| compound | space group | case | functional | remark | surface energy [J m-2] | observed |
|---|---|---|---|---|---|---|
| nickel | - | (001) slab, 7.0 Å slab | DFT-PBE | - | 2.2 | Ni (Fm-3m): mean surface energy = 2.28 J/m² (crystal-vapor) |
| Br2 Cs1 K1 | R-3m, No. 166 | (11-20) slab, 7.4 Å slab | WC | doubtful: it includes the strain energy of another functional's geometry | 0.2 | - |
| wurtzite gallium(III) phosphide | - | (10-10) slab, 6.7 Å slab | WC | doubtful: it includes the strain energy of another functional's geometry | 0.7 | GaP (zinc-blende, F-43m): surface energy = 1.9 J/m² ((110) face) |
| Ni3Al4 | C2/m | (001) surface, 13.5 Å film | AM05 | doubtful: it includes the strain energy of another functional's geometry | 1.8 | - |
| Cs1 In1 O2 | P63/mmc, No. 194 | (11-20) slab, 3.4 Å slab | MACE-MPA-0 (machine-learned potential) | - | 0.1 | - |
| Al5P2As3 | R3m | (11-20) surface, 8.0 Å film | r²SCAN+rVV10 | - | 1.0 | - |
| Mo2 Si6 W1 | Immm, No. 71 | (001) slab, 9.6 Å slab | DFT-PBEsol | - | 2.9 | - |
| Co1 Ti1 | Pm-3m, No. 221 | (110) slab, 10.4 Å slab | DFT-PBEsol | - | 2.0 | - |
| Cd1 Hg2 Se3 | P3m1, No. 156 | (11-20) slab, 8.7 Å slab | PET-MAD-S 1.6 (machine-learned potential) | - | 0.3 | - |
| As1 Ga2 N1 | R3m, No. 160 | (11-20) slab, 5.4 Å slab | DFT-PBE | doubtful: it includes the strain energy of another functional's geometry | 0.3 | - |
| Ba1 Br1 Cl1 | P4/nmm, No. 129 | (100) slab, 7.4 Å slab | DFT-PBEsol | doubtful: it includes the strain energy of another functional's geometry | 0.3 | - |
| LiAlO2 | P41212 | (001) surface, 6.3 Å film | PET-OMAD-S (machine-learned potential) | - | 1.7 | - |
| hexagonal molybdenum phosphide | - | (11-20) slab, 9.6 Å slab | DFT-PBE | doubtful: it includes the strain energy of another functional's geometry | 2.5 | - |
| tetragonal strontium titanium oxide | I4/mcm, No. 140 | (100) slab, 11.0 Å slab | rigid-ion Morse (force field) | doubtful | 1.7 | - |
| Co1 Fe1 Mn1 | Fmm2, No. 42 | (100) slab, 4.1 Å slab | DFT-PBEsol | doubtful | 2.8 | - |
| HfTi2N3 | I4/mmm | (110) surface, 6.5 Å film | WC | doubtful: it includes the strain energy of another functional's geometry | 1.6 | - |